First-principles data

Calculations on C5H10CdN4O4S2 [P212121, orthorhombic] with HSE06+D3(BJ) yield a calculated band-gap energy of 5.3 eV. Calculations on Ta7Ni [I4/mmm, tetragonal] with vdW-DF2 yield a calculated band-gap energy of 0.0 eV. Calculations on La4PtPS2 [P2/m, monoclinic] with DFT (LDA) yield a calculated band-gap energy of 0.0 eV. Calculations on TaSi3C2Ge2 [P-4m2, tetragonal] with DFT-PBEsol yield a calculated band-gap energy of 0.0 eV. Calculations on Rh5RuAl6 [Cmmm, orthorhombic] with r2SCAN+rVV10 yield a calculated band-gap energy of 0.0 eV. With DFT-HSE06, we obtain for Ni3Co [P63/mmc, hexagonal] (+1.2% isotropic strain within the (0001) plane) a calculated band-gap energy of 0.0 eV. With DFT-HSE06, we obtain for YAgAl [C2/m, monoclinic] a calculated band-gap energy of 0.0 eV. Calculations on Ag2ClI [P3m1, trigonal] with DFT-HSE06 yield a calculated band-gap energy of 1.7 eV. Calculations on C4H6N6O3 [C2/c] with EV93 yield a calculated band-gap energy of 2.3 eV. With DFT-HSE06, we obtain for Ni3AuC [Pm-3m] a calculated band-gap energy of 0.0 eV. With DFT-HSE06, we obtain for BaIn2B2O7 [Cmcm, orthorhombic] a calculated band-gap energy of 4.5 eV. Calculations on NaAlSe2 [I-42d, tetragonal] (+1.6% [110] uniaxial strain) with DFT (LDA) yield a calculated band-gap energy of 2.4 eV. Calculations on K2BaIrO4 [I-4m2, tetragonal] (-1% isotropic strain within the (001) plane) with DFT-HSE06 yield a calculated band-gap energy of 2.3 eV. Calculations on MgNi5 [Cmmm, orthorhombic] with DFT-HSE06 yield a calculated band-gap energy of 0.0 eV. With HSE12s, we obtain for Pt2Te3 [R-3m, rhombohedral] a calculated band-gap energy of 0.0 eV. With DFT-PBEsol, we obtain for HfRuGe [P-6m2, hexagonal] a calculated band-gap energy of 0.0 eV.